Simulation summary

According to DFT-HSE06, a nickel interstitial defect in corundum (Al₂O₃) (charge +2, spin 1, about S6 symmetry, nucleus: Al with 6 O at 1.81 to 2.08 Å, 2.83 Å from the atom with the most spin, mean of 6 alike) has a net unpaired spin inside the atomic Voronoi polyhedron of -0.001 electrons.

According to DFT-r2SCAN, an O atom (bonded to 1 In and 3 Zn; 2.84 Å from the defect) at an O vacancy (charge 0; the missing O was bonded to 1 In and 3 Zn; nearest metals Zn at 1.5 Å, In at 1.9 Å, Zn at 2.3 Å, Zn at 2.5 Å and Zn at 3.7 Å) in In-Ga-Zn oxide (amorphous, 2:1:2 metal atomic ratio) (remark: such values missed their lab check; a learned potential made the glass) has a ¹⁷O quadrupolar coupling constant C_Q of 4.78 MHz and an EFG asymmetry parameter η of 0.53.